[DFT-PBE] TiLi₂Al (space group Fm3̄m, No. 225): energy of formation = 0.06 eV/atom
[DFT (LDA)] HfZrNbSe₆ (space group P3m1, No. 156) (remark: doubtful: it includes the strain energy of another functional's geometry): energy of formation = -1.14 eV/atom
[DFT-PBE] GeSi₅ (space group P3m1, No. 156): energy of formation = 0.01 eV/atom
[PET-OMAD-S (machine-learned potential)] TaWMoP₃ (space group P6̄, No. 174): energy of formation = -0.77 eV/atom
[r2SCAN+D3(BJ)] ErAs (space group Fm-3m) (remark: doubtful: it includes the strain energy of another functional's geometry): energy of formation = -1.42 eV/atom; vs experimental value: formation enthalpy = -75.6 kcal/mol (NaCl structure)
[DFT (r2SCAN)] HfNb3O8 (space group R-3m) (remark: doubtful: it includes the strain energy of another functional's geometry): energy of formation = -2.82 eV/atom
[PBE+D3(BJ)] LuGa₃O₆ (space group Cm, No. 8) (remark: doubtful: it includes the strain energy of another functional's geometry): energy of formation = -2.26 eV/atom
[PET-OMAD-S (machine-learned potential)] tetragonal Cu₂CdGeSe₄: energy of formation = -0.32 eV/atom
[MACE-MPA-0 (machine-learned potential)] ordered PtGe₀.₅Si₀.₅ (space group Pmn2₁, No. 31): energy of formation = -0.59 eV/atom
[DFT-PBE] Y3ScO6 (space group R-3): energy of formation = -3.67 eV/atom
[MS2] SnSiMoO₆ (space group R3, No. 146) (remark: doubtful: it includes the strain energy of another functional's geometry): energy of formation = -2.04 eV/atom
[DFT (r2SCAN)] Mg3Si2GeP6 (space group P31m): energy of formation = -0.29 eV/atom
[DFT-PBEsol] RbMg₄YAs₄ (space group P2/m, No. 10): energy of formation = -0.76 eV/atom
[DFT-PBEsol] CrVO₃ (space group R3c, No. 161): energy of formation = -2.18 eV/atom
[PET-OMat-S (machine-learned potential)] YScN2 (space group I41/amd): energy of formation = -1.82 eV/atom
[DFT (LDA)] InSbSeTe₂ (space group P2₁/m, No. 11): energy of formation = -0.27 eV/atom